{"compound": "InSbTe₂", "system": "substitutional selenium on the tellurium site (Se_Te) (5-fold site) in a sheet, 1 in 16", "method": "DFT (PBEsol)", "electron work function [eV]": 4.0}
{"compound": "InB₄N₄P", "space_group": "R3m", "method": "r²SCAN+rVV10", "DOS near E_F (about ±0.4 eV) [states/eV per atom]": 0.127}
{"compound": "NbCr4Ga", "space_group": "F-43m", "system": "neutral Nb vacancy, 24-atom cell", "method": "r2SCAN meta-GGA", "average displacement of first-nearest-neighbor atoms away from the defect site [Å]": -0.020, "displacement d_max of the most displaced host atom [Å]": 0.037}
{"compound": "double half-Heusler Ti₂Ni₂InSb", "method": "PET-OMat-S (machine-learned potential)", "stiffness matrix element C44 [GPa]": 59.89, "Poisson's ratio (Voigt–Reuss–Hill average)": 0.276, "v_L (polycrystal) [km s⁻¹]": 5.343, "S-wave velocity of the polycrystalline material [km s⁻¹]": 2.971, "Debye temperature (elastic) [K]": 379.4}
{"compound": "TaMnPt₂", "space_group": "P4/mmm", "system": "neutral platinum antisite on the manganese site (Pt_Mn), 32-atom cell, from the pure elements", "method": "r²SCAN+rVV10", "defect formation energy [eV]": 0.3}
{"compound": "ordered Sn₀.₅Ge₀.₅", "space_group": "Cm", "system": "neutral tin monovacancy (V_Sn) (next to 3 Ge and 1 Sn), 36-atom cell, Ge-rich", "method": "DFT (PBEsol)", "remark": "doubtful: a label or description may not fit the structure that was computed", "defect formation energy [eV]": 1.7}
{"compound": "ordered La₃In₀.₇₅Al₀.₂₅", "space_group": "P4/mmm", "system": "substitutional yttrium on the lanthanum site (Y_La) (site 3 of 5), 1 in 24", "method": "DFT-LDA", "DOS near E_F (about ±0.4 eV) [states/eV per atom]": 1.176}
{"compound": "TiWCu", "space_group": "P4/nmm", "method": "DFT (PBEsol)", "stiffness matrix element C33 [GPa]": 320.4, "stiffness matrix element C44 [GPa]": 88.58, "Poisson's ratio (Voigt–Reuss–Hill average)": 0.296, "v_L (polycrystal) [km s⁻¹]": 5.319, "S-wave velocity of the polycrystalline material [km s⁻¹]": 2.862, "Debye temperature (elastic) [K]": 391.8}
{"compound": "Sb₃Se₄", "space_group": "C2/m", "system": "2D form, 1 layer", "method": "rev-vdW-DF2", "remark": "doubtful: it relaxed to a cell whose proportions differ from the given one's by over 8%", "electron work function [eV]": 4.8}
{"compound": "Mg2Ga", "space_group": "P-62m", "system": "(10-10) surface, 4.7 Å film", "method": "r2SCAN meta-GGA", "surface energy γ [J/m^2]": 0.7}
{"compound": "ZnV2O6", "space_group": "Amm2", "system": "(110) surface, 3.7 Å film", "method": "HISS", "ionization potential [eV]": 9.4}
{"compound": "(100) PdGeBi surface", "space_group": "C2/m", "system": "17.5 Å film", "method": "r2SCAN meta-GGA", "surface energy γ [J/m^2]": 0.5}
{"compound": "(010) NbVO₅ surface", "space_group": "P2₁/m", "system": "7.4 Å film", "method": "DFT (PBEsol)", "conduction band minimum below the vacuum level [eV]": 5.0}
{"compound": "Hf₃Pd₂In₃", "space_group": "P-62m", "method": "DFT (PBEsol)", "mean atomic volume [A^3/atom]": 20}
{"compound": "BaYZn₂Ge₂", "space_group": "P6₃/mmc", "system": "neutral hydrogen interstitial (Hᵢ), 36-atom cell, from the pure elements", "method": "r2SCAN meta-GGA", "defect formation energy [eV]": -0.8}
{"compound": "HfZr4Se10", "space_group": "C2/m", "system": "sheet, 1 layer", "method": "HSE06+D3", "conduction band minimum below the vacuum level [eV]": 5.0}
{"compound": "SnNbVS₆", "space_group": "P3m1", "method": "DFT-LDA", "DOS near E_F (about ±0.4 eV) [states/eV per atom]": 0.489, "spin polarization ratio near the Fermi energy [%]": 32.72, "highest spin magnetic moment among all atomic sites [μ_B]": 0.995}
{"compound": "YPdAs", "space_group": "P31m", "system": "neutral As vacancy (next to 3 Pd and 6 Y), 27-atom cell, from the pure elements", "method": "r2SCAN meta-GGA", "defect formation energy [eV]": 4.4}
{"compound": "Pd₄AuCu", "system": "slab cut parallel to the (110) plane, about 12 Å thick", "method": "DFT (PBEsol)", "DOS near E_F (about ±0.2 eV) [states/eV per atom]": 1.388}
{"compound": "SrAgCu₂Sb₂", "space_group": "P-3m1", "system": "substitutional lanthanum on the strontium site (La_Sr), 1 in 4", "method": "vdW-DF-cx", "DOS near E_F (about ±0.4 eV) [states/eV per atom]": 0.380}
{"compound": "CaLa6Te8", "space_group": "I4/mmm", "system": "neutral Ca-on-La antisite, 30-atom cell, from the pure elements", "method": "DFT (PBEsol)", "defect formation energy [eV]": 0.0}
{"compound": "Rb₂AcLaSe₄", "space_group": "P2/m", "method": "HSE06 hybrid DFT", "calculated largest E_g near the Fermi energy [eV]": 3.178, "calculated HOMO-LUMO energy gap ΔE_HL [eV]": 3.178}
{"compound": "(101) IrAuSn₄ surface", "space_group": "P4/mmm", "system": "15.0 Å film", "method": "HSE06 hybrid DFT", "electron work function [eV]": 4.2}
{"compound": "Al₃Ga₃S₆TeSe₂", "space_group": "Cm", "method": "DFT (PBEsol)", "formation energy from the elements [eV per atom]": -0.7}
{"compound": "Co₆PdNi", "space_group": "P3m1", "method": "EAM (force field)", "mean atomic volume [A^3/atom]": 12}
{"compound": "MgCdPt₃Si", "space_group": "R3m", "method": "optB88-vdW", "remark": "doubtful: the average over energy may be far from the value at the Fermi level itself, and can even change the other way", "DOS near E_F (about ±0.4 eV) [states/eV per atom]": 0.260}
{"compound": "MoSn₃S₄Te₄", "space_group": "Cm", "system": "substitutional bismuth on the tellurium site (Bi_Te) (4-fold site), 1 in 8", "method": "HSE06 hybrid DFT", "remark": "doubtful: the cells may differ in a second way, such as a distortion that only some of them made, so their differences needn't come from the stated change", "DOS near E_F (about ±0.4 eV) [states/eV per atom]": 0.269}
{"compound": "Mo4CrW3Mn4Al4", "space_group": "P-43m", "method": "r2SCAN meta-GGA", "remark": "not the ground state; doubtful", "alloy formation enthalpy from the F-43m parent compounds MoCrMnAl and MoWMnAl [meV/atom]": 6.003, "Poisson's ratio (Voigt–Reuss–Hill average)": 0.307, "v_L (polycrystal) [km s⁻¹]": 5.308, "S-wave velocity of the polycrystalline material [km s⁻¹]": 2.799, "Debye temperature (elastic) [K]": 378.5}
{"compound": "(11-20) BiGaO₃ surface", "space_group": "R-3", "system": "5.2 Å film", "method": "HISS", "calculated E_g^dir [eV]": 5.203}
{"compound": "Fe₅CoNi₄", "system": "slab cut parallel to the (110) plane, about 8 Å thick ({310} on the underlying tetragonal axes), with Mn for the outermost Fe", "method": "v2-sregTM", "calculated bandgap energy [eV]": 0.0}
{"compound": "(10-10) MgFe₂ surface", "space_group": "P6₃/mmc", "system": "4.1 Å film", "method": "WC", "electron work function [eV]": 3.5}
{"compound": "(010) Ti₂Ru surface", "space_group": "Cmcm", "system": "13.2 Å film", "method": "PET-OMAD-S (machine-learned potential)", "surface energy γ [J/m^2]": 2.3}